With HSE06-D3(BJ)//r²SCAN+rVV10, we obtain for the reaction Zr* + 4 F* + TMEDA(g) → Zr vacancy + ZrF4(TMEDA)(g) (TMEDA = tetramethylethylenediamine) at a top Zr atom (originally bonded to 6 F) on ZrF$_{4}$ in the amorphous phase (A = 1.39 nm² per surface cell) (remark: not checked against measurements; one site of one small amorphous model) an overall reaction energy, normalized per atom removed of 0.90 eV.
Calculations on the reaction Zr* + 4 F* + 4 SiCl4(g) → Zr vacancy + ZrCl4(g) + 4 SiFCl3(g) at a top Zr atom (originally bonded to 6 F; already out on the surface, 6.4 Å from its lattice site) on fluorinated monoclinic ZrO2(-111), with 18.0 F per nm² (in a rebuilt form of the surface, 1.33 nm² cell) with r²SCAN+rVV10 (remark: this method missed its lab check on which materials etch; the surface has many rebuilt forms, and lower ones may exist; the surface is metastable, as it has a lower form) yield an overall reaction energy, normalized per atom removed of 1.14 eV.
Calculations on the reaction Al* + 3 F* + 3 Hdmae(g) → Al(dmae)3(g) + 3 HF(g) (dmae = 2-dimethylaminoethoxide) at the added Al atom (originally bonded to 5 F) on α-AlF$_{3}$ (01$\bar{1}$2) surface with one additional AlF$_{3}$ unit on it (A = 1.92 nm² per surface cell) with rev-vdW-DF2//r²SCAN+rVV10 (remark: r2SCAN+rVV10 missed its lab check on which materials etch) yield an overall reaction energy, normalized per atom removed of 2.77 eV.
Calculations on the reaction Sc* + 3 F* + DME(g) → Sc vacancy + ScF3(DME)(g) (DME = 1,2-dimethoxyethane) at a top Sc atom (originally bonded to 5 F) on five-coordinate site of ScF$_{3}$(100) (A = 1.62 nm² per surface cell) with r²SCAN+rVV10 (remark: not checked against measurements; includes a rearrangement of the surface; the vacancy's form may be peculiar to r2SCAN+rVV10) yield an overall reaction energy, normalized per atom removed of 3.41 eV.